Computed values

cobalt disilicide (space group Fm3̄m, no. 225), Au in an interstitial position (Auᵢ) | PBEsol on r2SCAN geometries (remark: not checked against measurements; a lower, disordered structure isn't counted; it pushes an atom of Co off its site) | solution energy (against bulk Au) 1.27 eV
Al(C₂H₅)₃Cl(a) → Al(C₂H₅)₂Cl(a) + C₂H₅(a) at the Al-terminated Al₃Ta(110) surface | RPBE//rev-vdW-DF2 (remark: this method puts whole depositions too far uphill) | reaction energy (each species adsorbed separately) -0.37 eV